Within GGA-PBEsol, a neutral Te-on-Hg antisite defect (next to 3 Se and 1 Te) in Cd₂Hg₂SeTe₃ in R3m, no. 160 (32-atom cell) is found to have a theoretical energy gap between occupied and unoccupied states of 0.000 eV.
Bi substituting for W (site 1 of 2) in a sheet of W2MoS6 (25% Bi) was studied in r²SCAN, where its theoretical energy gap between occupied and unoccupied states equals 0.000 eV.
A neutral In vacancy in beta-indium monoselenide in P6₃/mmc, no. 194 (under +1.5% of biaxial strain in the (0001) plane, 32-atom cell) was studied in PBE+D3(BJ), where its theoretical energy gap between occupied and unoccupied states equals 0.000 eV.
Within GGA-PBE, a neutral O vacancy (next to 2 Pd) in Sr₂PdO₃ in Immm, no. 71 (30-atom cell) is found to have a theoretical energy gap between occupied and unoccupied states of 0.317 eV.